Computed values

Task: estimate the r2SCAN result for Sc₂AsS (space group #166).
Answer: mean atomic volume 19.1 Å^3/atom